Simulation summary

At the MACE-MPA-0 (machine-learned potential) level, Ag2TaNbO6 (space group R-3) shows an elastic stiffness constant C44 of 66.89 GPa, a Poisson's ratio (Voigt–Reuss–Hill average) of 0.314, a polycrystalline longitudinal elastic wave velocity v_l of 5.765 km s⁻¹, a transverse wave speed c_T in a polycrystalline solid of 3.003 km s⁻¹ and a Debye temperature (elastic) of 430.3 K.